* Si4CGe3 in R3m, neutral Ge vacancy (site 2 of 3), 32-atom cell, from the pure elements: DFT (PBEsol) E_f 2.56 eV
* Pd2AuSn2 in P3m1, (11-20) surface, 4.4 Å film: WC (remark: doubtful) density of states N(E) averaged over approximately EF ± 0.2 eV 0.509 states/eV per atom
* Hg2SiO4 in Fddd: PBE0@PBE theoretical largest eigenvalue gap in the neighborhood of the Fermi level 3.356 eV, theoretical gap between the highest occupied and lowest unoccupied levels 3.356 eV
* CSi3 in Pm, #6, point defect Al_{Si} (site 9 of 9), 1 out of 18: DFT (PBEsol) lattice parameter along the a axis 6.153 Å, b lattice parameter 3.331 Å, cell length c 8.705 Å, mean dopant–neighbour distance over the 3 closest atoms 2.073 Å, atomic volume change ΔΩ/Ω0 1.323 %
* ZrGeSb in P4/nmm, (101) surface, 13.8 Å film: optB86b-vdW theoretical band gap Eg 0.00 eV
* TiN (110), 10.4 Å thin film: DFT (PBEsol) work function 3.22 eV [lab value: TiN (Fm-3m): work function = 4.7 eV]
* Ru2CrZr (110) in P4/mmm, #123, 6.7 Å thin film: RPBE work function 3.71 eV
* ordered GaP0.2As0.8 in Cm, #8: HSE06@PBE theoretical largest eigenvalue gap in the neighborhood of the Fermi level 1.475 eV, theoretical gap between the highest occupied and lowest unoccupied levels 1.475 eV [lab value: GaP0.2As0.8 (alloy, F-43m): band gap = 1.67 eV (polycrystal, 1e+17 carriers per cm³, 300 K, direct, electroreflectance)]